compound	functional	nearest-neighbour distance to Ru at the preferred adsorption site [Å]	perpendicular height over the clean surface's highest atom, in the most favorable site [Å]	Bader charge at the most stable site [e]	adatom local spin magnetic moment, magnitude, by Hirshfeld analysis at the energetically most favorable site [Bohr magnetons]	E_hcp − E_fcc [eV]
a single Ir adatom on Ru(0001) under 1.5% of biaxial compression	r²SCAN+rVV10	2.41	1.82	-0.34	0.00	-0.358